Relaxed structures from a DFT study of interstitial H at the Frank partial of vacancy type in Si (Fd-3m)

They can include metastable forms and reference structures, such as a clean host or a free molecule. Learned potentials proposed many of the starting structures, and made any amorphous part.

The defect in the dipole's cell (HSi616, charge +1, net moment 0.6 μB), relaxed in r2SCAN:
617
Lattice="21.269 -20.057 -2.2998 19.0102 20.057 1.6686 0 0 15.3992" pbc="T T T"
Si 34.045 -6.061 -0.554
Si 34.063 -3.665 -0.566
Si 29.602 -3.13 -0.606
Si 36.3 -2.796 -0.578
Si 36.413 -0.402 -0.559
Si 31.871 -7.076 -0.522
Si 23.027 -11.03 -0.355
Si 29.714 -10.604 -0.433
Si 25.255 -10.159 -0.387
Si 25.288 -7.799 -0.392
Si 20.731 -7.299 -0.354
Si 27.479 -6.794 -0.431
Si 20.72 -4.991 -0.357
Si 27.513 -4.413 -0.425
Si 22.92 -4.218 -0.369
Si 18.6 -1.139 -0.398
Si 18.45 -17.276 -0.297
Si 20.719 -16.521 -0.316
Si 20.744 -14.171 -0.319
Si 22.998 -13.382 -0.345
Si 16.186 -13.322 -0.282
Si 16.197 -10.959 -0.28
Si 18.478 -10.342 -0.317
Si 18.492 -8.022 -0.33
Si 14.016 -6.882 -0.287
Si 14.03 -4.548 -0.328
Si 16.336 -4.171 -0.348
Si 22.765 -1.934 -0.33
Si 24.88 -1.123 -0.292
Si 11.757 -9.714 -0.185
Si 11.725 -7.326 -0.154
Si 24.854 1.146 -0.198
Si 7.352 -6.045 -0.077
Si 27.138 1.369 -0.069
Si 7.387 -3.63 -0.031
Si 9.657 -2.885 -0.038
Si 2.849 -0.38 0.081
Si 0.615 0.395 0.081
Si 7.308 0.442 0.146
Si 9.543 -0.348 0.249
Si 30.76 0.367 1.018
Si 30.735 -3.873 1.338
Si 32.922 -2.865 1.348
Si 13.177 -1.371 1.27
Si 32.989 -0.426 1.279
Si 30.719 -6.311 1.385
Si 15.456 -1.14 1.419
Si 39.738 -0.381 1.365
Si 37.503 0.395 1.373
Si 30.626 2.91 1.356
Si 32.894 3.659 1.395
Si 32.921 6.078 1.428
Si 26.368 -13.254 1.549
Si 26.395 -10.877 1.533
Si 28.575 -9.877 1.493
Si 28.614 -7.485 1.484
Si 24.119 -7.138 1.538
Si 24.118 -4.81 1.544
Si 26.309 -3.859 1.518
Si 19.598 -1.922 1.54
Si 15.413 1.126 1.511
Si 28.548 7.362 1.481
Si 28.515 9.749 1.521
Si 21.861 -17.287 1.609
Si 24.119 -16.488 1.591
Si 17.315 -14.127 1.638
Si 24.14 -14.124 1.577
Si 19.592 -13.425 1.609
Si 19.619 -11.085 1.603
Si 21.873 -10.317 1.573
Si 21.893 -7.984 1.566
Si 15.1 -7.753 1.634
Si 17.39 -7.245 1.597
Si 17.409 -4.946 1.579
Si 19.627 -4.23 1.569
Si 12.961 -3.657 1.595
Si 21.74 -1.151 1.584
Si 21.688 1.151 1.633
Si 17.518 1.947 1.566
Si 23.939 4.188 1.624
Si 26.245 4.57 1.602
Si 19.543 5.007 1.647
Si 26.257 6.907 1.591
Si 21.773 8.044 1.636
Si 21.791 10.363 1.648
Si 24.071 10.991 1.61
Si 24.088 13.351 1.632
Si 12.829 -10.647 1.725
Si 15.104 -10.098 1.652
Si 26.061 -1.569 1.656
Si 23.834 1.913 1.699
Si 17.345 4.227 1.667
Si 12.766 4.421 1.741
Si 19.536 7.315 1.667
Si 14.987 7.801 1.721
Si 15.023 10.158 1.734
Si 17.248 11.038 1.699
Si 17.284 13.389 1.711
Si 19.538 14.185 1.683
Si 19.573 16.535 1.701
Si 21.843 17.294 1.684
Si 8.407 -6.987 1.829
Si 10.654 -6.368 1.795
Si 10.657 -3.949 1.843
Si 12.796 6.799 1.761
Si 10.568 10.584 1.79
Si 3.978 -3.55 1.932
Si 6.247 -2.799 1.915
Si 27.68 0.137 1.938
Si 10.688 3.145 1.939
Si 6.229 3.661 1.95
Si 6.238 6.054 1.923
Si 8.417 7.051 1.889
Si 3.967 0.409 2.018
Si 3.995 2.802 1.966
Si 6.202 -0.387 2.053
Si 10.565 0.679 2.227
Si 29.713 -0.649 2.894
Si 12.605 -0.122 3.139
Si 29.585 -3.119 3.248
Si 31.853 -7.04 3.316
Si 34.034 -6.046 3.292
Si 34.044 -3.648 3.284
Si 36.279 -2.789 3.269
Si 36.311 -0.394 3.262
Si 34.069 0.403 3.253
Si 34.023 2.82 3.314
Si 36.296 3.565 3.297
Si 29.609 3.981 3.316
Si 29.713 -10.594 3.411
Si 27.477 -6.786 3.418
Si 27.506 -4.404 3.425
Si 16.447 -1.903 3.368
Si 14.22 1.582 3.442
Si 29.613 6.402 3.38
Si 31.861 7.021 3.365
Si 20.701 -16.528 3.534
Si 20.734 -14.176 3.53
Si 22.991 -13.385 3.504
Si 23.024 -11.032 3.494
Si 18.474 -10.345 3.532
Si 25.253 -10.157 3.462
Si 18.49 -8.025 3.519
Si 25.287 -7.796 3.456
Si 20.729 -7.302 3.494
Si 20.721 -4.994 3.49
Si 14.027 -4.55 3.522
Si 16.332 -4.173 3.503
Si 22.921 -4.218 3.476
Si 22.725 -1.938 3.518
Si 18.59 -1.14 3.461
Si 18.502 1.16 3.494
Si 20.634 1.938 3.528
Si 27.3 3.692 3.532
Si 22.847 4.969 3.542
Si 25.157 7.793 3.51
Si 25.161 10.133 3.522
Si 27.436 10.687 3.457
Si 18.422 -17.282 3.554
Si 16.177 -13.327 3.569
Si 16.192 -10.963 3.57
Si 14.013 -6.884 3.563
Si 24.827 -1.115 3.56
Si 24.797 1.153 3.649
Si 13.968 3.867 3.639
Si 20.632 4.245 3.564
Si 16.156 4.815 3.608
Si 16.155 7.141 3.634
Si 22.872 7.268 3.553
Si 18.379 7.993 3.603
Si 18.4 10.326 3.616
Si 20.652 11.098 3.584
Si 20.682 13.438 3.6
Si 16.138 14.132 3.64
Si 22.957 14.144 3.571
Si 16.163 16.495 3.647
Si 18.421 17.298 3.63
Si 11.754 -9.716 3.666
Si 11.723 -7.327 3.696
Si 11.664 7.489 3.704
Si 11.703 9.877 3.708
Si 13.881 10.881 3.665
Si 13.911 13.258 3.668
Si 7.355 -6.05 3.774
Si 7.391 -3.633 3.82
Si 9.66 -2.886 3.812
Si 27.07 1.4 3.789
Si 9.558 6.321 3.812
Si 2.822 -0.38 3.932
Si 0.572 0.392 3.932
Si 7.366 2.876 3.876
Si 9.546 3.891 3.86
Si 7.32 0.441 3.996
Si 9.552 -0.349 4.099
Si 30.696 0.391 4.91
Si 13.176 -1.37 5.122
Si 30.71 -6.302 5.241
Si 30.716 -3.862 5.199
Si 32.901 -2.865 5.209
Si 32.92 -0.425 5.151
Si 39.672 -0.38 5.212
Si 37.402 0.388 5.222
Si 30.595 2.93 5.21
Si 32.871 3.655 5.247
Si 28.575 -9.877 5.34
Si 28.611 -7.485 5.33
Si 15.454 -1.141 5.275
Si 32.91 6.074 5.279
Si 28.53 7.386 5.312
Si 21.863 -17.287 5.45
Si 24.12 -16.487 5.435
Si 24.141 -14.124 5.423
Si 26.368 -13.253 5.396
Si 26.395 -10.876 5.381
Si 21.87 -10.319 5.422
Si 21.891 -7.985 5.414
Si 17.389 -7.247 5.446
Si 24.117 -7.136 5.386
Si 17.408 -4.947 5.428
Si 24.116 -4.808 5.393
Si 19.626 -4.232 5.417
Si 26.303 -3.848 5.369
Si 12.962 -3.657 5.446
Si 19.599 -1.925 5.4
Si 21.74 -1.151 5.45
Si 15.425 1.126 5.373
Si 17.533 1.945 5.437
Si 26.204 4.621 5.426
Si 26.237 6.943 5.427
Si 28.508 9.764 5.362
Si 17.303 -14.135 5.489
Si 19.584 -13.43 5.459
Si 19.615 -11.089 5.452
Si 15.102 -10.1 5.501
Si 15.099 -7.755 5.484
Si 26.015 -1.56 5.492
Si 21.608 1.149 5.461
Si 23.725 1.933 5.504
Si 17.35 4.224 5.521
Si 23.91 4.203 5.467
Si 19.548 5.003 5.502
Si 19.54 7.31 5.521
Si 21.778 8.039 5.492
Si 21.795 10.358 5.5
Si 17.248 11.04 5.548
Si 24.075 10.983 5.464
Si 24.091 13.344 5.484
Si 19.534 14.186 5.532
Si 19.565 16.537 5.55
Si 21.837 17.293 5.534
Si 12.828 -10.65 5.576
Si 10.654 -6.369 5.646
Si 12.77 4.417 5.592
Si 12.799 6.795 5.613
Si 14.989 7.801 5.568
Si 15.023 10.16 5.579
Si 10.56 10.607 5.632
Si 17.279 13.393 5.559
Si 8.408 -6.992 5.682
Si 10.658 -3.95 5.694
Si 8.417 7.058 5.735
Si 3.978 -3.552 5.778
Si 6.248 -2.801 5.762
Si 27.586 0.175 5.773
Si 3.998 2.803 5.812
Si 10.69 3.142 5.789
Si 6.231 3.663 5.797
Si 6.24 6.058 5.77
Si 6.205 -0.388 5.894
Si 3.971 0.409 5.854
Si 10.565 0.678 6.078
Si 29.597 -0.616 6.736
Si 12.603 -0.123 6.991
Si 34.032 -6.066 7.135
Si 34.047 -3.678 7.125
Si 29.564 -3.096 7.113
Si 36.269 -2.794 7.125
Si 36.224 -0.397 7.146
Si 29.554 4.059 7.129
Si 31.846 -7.047 7.166
Si 16.448 -1.901 7.222
Si 33.935 0.396 7.178
Si 33.989 2.811 7.175
Si 36.275 3.555 7.152
Si 29.589 6.45 7.212
Si 31.852 7.016 7.217
Si 23.025 -11.031 7.341
Si 29.712 -10.601 7.256
Si 25.253 -10.158 7.31
Si 25.286 -7.798 7.303
Si 20.726 -7.305 7.343
Si 27.476 -6.794 7.264
Si 20.717 -4.997 7.339
Si 27.507 -4.413 7.268
Si 22.916 -4.222 7.326
Si 18.593 -1.139 7.319
Si 14.217 1.58 7.295
Si 27.247 3.77 7.347
Si 27.438 10.68 7.313
Si 18.442 -17.281 7.392
Si 20.714 -16.524 7.376
Si 20.741 -14.173 7.376
Si 22.996 -13.383 7.351
Si 16.163 -13.34 7.42
Si 16.186 -10.973 7.419
Si 18.47 -10.351 7.381
Si 18.487 -8.029 7.368
Si 14.015 -6.882 7.413
Si 14.03 -4.548 7.372
Si 16.336 -4.171 7.354
Si 22.743 -1.942 7.383
Si 24.847 -1.114 7.436
Si 18.533 1.163 7.37
Si 24.626 1.152 7.448
Si 20.675 1.935 7.421
Si 20.639 4.242 7.424
Si 22.855 4.965 7.41
Si 22.877 7.264 7.413
Si 25.164 7.783 7.379
Si 25.163 10.126 7.382
Si 20.653 11.097 7.434
Si 20.682 13.436 7.447
Si 22.957 14.142 7.419
Si 11.756 -9.713 7.516
Si 11.724 -7.325 7.546
Si 26.839 1.522 7.521
Si 13.97 3.866 7.49
Si 16.157 4.817 7.459
Si 16.155 7.144 7.484
Si 11.661 7.495 7.548
Si 18.38 7.993 7.453
Si 11.697 9.886 7.549
Si 18.4 10.326 7.464
Si 13.879 10.88 7.507
Si 13.906 13.255 7.508
Si 16.13 14.137 7.487
Si 16.151 16.503 7.494
Si 18.409 17.299 7.478
Si 7.354 -6.05 7.625
Si 7.389 -3.634 7.669
Si 9.659 -2.886 7.661
Si 0.583 0.393 7.748
Si 7.365 2.876 7.723
Si 9.546 3.892 7.706
Si 9.558 6.322 7.657
Si 2.828 -0.381 7.761
Si 7.316 0.441 7.843
Si 9.548 -0.349 7.947
Si 29.796 0.655 8.756
Si 13.174 -1.37 8.973
Si 39.721 -0.381 9.028
Si 37.477 0.39 9.025
Si 30.476 3.029 9.03
Si 30.709 -6.299 9.091
Si 30.71 -3.848 9.061
Si 32.959 -2.946 9.092
Si 15.452 -1.141 9.127
Si 32.825 3.609 9.101
Si 32.892 6.047 9.133
Si 26.369 -13.258 9.244
Si 26.394 -10.883 9.229
Si 28.578 -9.887 9.185
Si 28.61 -7.501 9.177
Si 24.123 -7.131 9.234
Si 24.126 -4.796 9.238
Si 26.326 -3.849 9.214
Si 33.116 -0.562 9.249
Si 15.421 1.125 9.225
Si 28.54 7.373 9.185
Si 28.512 9.756 9.223
Si 21.865 -17.286 9.299
Si 24.122 -16.489 9.285
Si 17.32 -14.126 9.333
Si 24.141 -14.126 9.272
Si 19.596 -13.423 9.305
Si 19.622 -11.083 9.3
Si 21.875 -10.314 9.27
Si 21.896 -7.979 9.261
Si 15.104 -7.75 9.333
Si 17.394 -7.242 9.296
Si 17.413 -4.943 9.279
Si 19.632 -4.228 9.269
Si 12.961 -3.657 9.296
Si 19.606 -1.921 9.254
Si 26.174 -1.529 9.308
Si 21.75 -1.148 9.305
Si 17.528 1.946 9.292
Si 23.933 4.194 9.334
Si 26.233 4.593 9.323
Si 26.249 6.924 9.304
Si 21.778 8.039 9.346
Si 24.075 10.984 9.317
Si 24.09 13.345 9.334
Si 12.835 -10.641 9.424
Si 15.109 -10.094 9.351
Si 27.608 0.391 9.408
Si 21.68 1.155 9.364
Si 23.822 1.921 9.438
Si 17.35 4.226 9.373
Si 12.767 4.42 9.439
Si 19.549 5.004 9.357
Si 19.54 7.311 9.372
Si 14.986 7.804 9.417
Si 15.02 10.164 9.426
Si 21.794 10.359 9.352
Si 17.247 11.04 9.394
Si 17.279 13.392 9.402
Si 19.534 14.185 9.377
Si 19.566 16.536 9.392
Si 21.838 17.292 9.378
Si 8.408 -6.991 9.533
Si 10.654 -6.368 9.496
Si 10.657 -3.95 9.544
Si 12.796 6.798 9.458
Si 10.557 10.603 9.481
Si 3.977 -3.55 9.626
Si 6.246 -2.8 9.611
Si 10.688 3.145 9.638
Si 6.229 3.661 9.644
Si 6.239 6.054 9.617
Si 8.416 7.053 9.581
Si 6.198 -0.387 9.741
Si 3.963 0.409 9.697
Si 3.995 2.802 9.659
Si 10.561 0.68 9.927
Si 31.088 -0.268 10.378
Si 12.599 -0.121 10.84
Si 31.861 -7.053 11.01
Si 34.053 -6.076 11.006
Si 34.087 -3.693 11.01
Si 29.479 -3.411 11.034
Si 36.318 -2.801 10.978
Si 36.493 -0.413 11.003
Si 34.313 0.376 11.037
Si 34.042 2.792 11.004
Si 36.304 3.565 10.988
Si 29.712 -10.597 11.109
Si 27.43 -6.904 11.117
Si 27.421 -4.577 11.132
H 29.021 -1.984 11.113
Si 16.447 -1.902 11.072
Si 14.213 1.582 11.145
Si 29.607 4.034 11.051
Si 29.616 6.435 11.096
Si 31.869 7.028 11.068
Si 18.452 -17.278 11.245
Si 20.719 -16.524 11.228
Si 20.74 -14.176 11.227
Si 22.992 -13.394 11.201
Si 23.014 -11.047 11.192
Si 18.487 -10.333 11.231
Si 25.237 -10.194 11.16
Si 18.501 -8.014 11.217
Si 25.249 -7.85 11.156
Si 20.741 -7.291 11.192
Si 20.735 -4.982 11.189
Si 14.03 -4.549 11.222
Si 16.335 -4.172 11.204
Si 22.938 -4.206 11.174
Si 22.811 -1.92 11.209
Si 18.59 -1.139 11.168
Si 24.939 -1.109 11.238
Si 18.528 1.162 11.221
Si 25.166 7.783 11.236
Si 25.164 10.126 11.235
Si 27.439 10.68 11.167
Si 16.202 -13.309 11.267
Si 16.207 -10.949 11.268
Si 14.016 -6.883 11.263
Si 24.906 1.156 11.344
Si 20.668 1.936 11.276
Si 27.312 3.7 11.251
Si 13.966 3.869 11.339
Si 20.642 4.243 11.276
Si 16.154 4.819 11.308
Si 22.861 4.963 11.263
Si 16.153 7.147 11.332
Si 22.879 7.263 11.266
Si 18.378 7.995 11.302
Si 18.398 10.328 11.313
Si 20.651 11.099 11.283
Si 20.68 13.439 11.296
Si 16.135 14.131 11.332
Si 22.956 14.144 11.268
Si 16.164 16.494 11.337
Si 18.419 17.298 11.32
Si 11.758 -9.713 11.366
Si 11.725 -7.325 11.396
Si 11.661 7.493 11.396
Si 11.698 9.883 11.396
Si 13.879 10.882 11.358
Si 13.909 13.257 11.36
Si 7.354 -6.049 11.475
Si 7.388 -3.633 11.518
Si 9.657 -2.886 11.51
Si 27.201 1.39 11.469
Si 9.556 6.323 11.507
Si 2.829 -0.378 11.612
Si 0.584 0.393 11.6
Si 7.363 2.877 11.573
Si 9.543 3.893 11.556
Si 7.31 0.442 11.69
Si 9.543 -0.349 11.795
Si 31.052 0.475 12.64
Si 13.169 -1.371 12.821
Si 30.758 -3.945 12.926
Si 32.938 -2.875 12.908
Si 33.187 -0.435 12.929
Si 39.776 -0.382 12.919
Si 37.558 0.397 12.935
Si 30.677 2.968 12.918
Si 32.937 3.678 12.944
Si 28.578 -9.891 13.047
Si 28.613 -7.507 13.038
Si 30.738 -6.357 12.956
Si 15.447 -1.14 12.974
Si 32.943 6.092 12.975
Si 28.546 7.373 13.042
Si 24.123 -16.487 13.139
Si 24.142 -14.125 13.125
Si 26.369 -13.258 13.099
Si 26.394 -10.884 13.083
Si 21.875 -10.317 13.123
Si 21.891 -7.984 13.117
Si 17.396 -7.241 13.145
Si 24.115 -7.144 13.091
Si 17.416 -4.941 13.128
Si 24.11 -4.815 13.1
Si 19.637 -4.226 13.116
Si 26.299 -3.883 13.074
Si 12.96 -3.658 13.145
Si 19.629 -1.919 13.088
Si 21.78 -1.15 13.13
Si 15.415 1.126 13.075
Si 17.522 1.948 13.139
Si 28.515 9.755 13.075
Si 21.868 -17.285 13.155
Si 17.328 -14.118 13.187
Si 19.601 -13.42 13.158
Si 19.623 -11.081 13.153
Si 15.111 -10.093 13.2
Si 15.106 -7.749 13.183
Si 26.107 -1.579 13.19
Si 21.722 1.152 13.184
Si 23.876 1.907 13.249
Si 17.348 4.228 13.221
Si 23.943 4.185 13.181
Si 26.243 4.578 13.173
Si 19.547 5.006 13.204
Si 26.258 6.913 13.151
Si 19.538 7.314 13.221
Si 21.776 8.041 13.194
Si 21.793 10.361 13.201
Si 17.246 11.041 13.244
Si 24.073 10.986 13.167
Si 24.089 13.347 13.184
Si 19.534 14.188 13.227
Si 19.568 16.538 13.242
Si 21.839 17.295 13.227
Si 12.836 -10.643 13.273
Si 10.654 -6.368 13.346
Si 12.764 4.421 13.288
Si 12.794 6.799 13.308
Si 14.984 7.805 13.266
Si 15.019 10.164 13.277
Si 10.562 10.598 13.327
Si 17.28 13.393 13.253
Si 8.407 -6.99 13.383
Si 10.656 -3.949 13.394
Si 8.416 7.055 13.434
Si 3.976 -3.546 13.477
Si 6.246 -2.798 13.461
Si 27.747 0.12 13.453
Si 3.995 2.803 13.511
Si 10.685 3.145 13.487
Si 6.229 3.662 13.496
Si 6.238 6.056 13.469
Si 6.198 -0.385 13.592
Si 3.962 0.41 13.551
Si 10.555 0.679 13.775
Si 29.798 -0.656 14.35
Si 12.592 -0.125 14.688
Si 36.322 3.575 14.847
Si 16.453 -1.9 14.912
Si 34.211 0.414 14.857
Si 34.06 2.828 14.869
Si 29.636 3.992 14.878
Si 29.624 6.409 14.936
Si 31.873 7.025 14.913
Si 14.2 1.582 14.99
Si 27.439 10.68 15.016
Si 18.546 1.162 15.053
Si 20.691 1.934 15.097
Si 27.328 3.672 15.083
Si 20.643 4.242 15.12
Si 22.86 4.96 15.104
Si 22.88 7.261 15.11
Si 25.168 7.779 15.078
Si 25.165 10.124 15.081
Si 20.649 11.103 15.131
Si 20.679 13.441 15.146
Si 22.954 14.148 15.117
Si 13.963 3.87 15.187
Si 16.151 4.821 15.156
Si 16.15 7.148 15.182
Si 11.661 7.492 15.248
Si 18.374 7.998 15.151
Si 11.699 9.882 15.249
Si 18.397 10.33 15.163
Si 13.884 10.871 15.216
Si 13.92 13.242 15.223
Si 16.144 14.126 15.19
Si 16.179 16.489 15.199
Si 18.433 17.298 15.18
Si 7.362 2.877 15.425
Si 9.543 3.893 15.408
Si 9.556 6.323 15.359
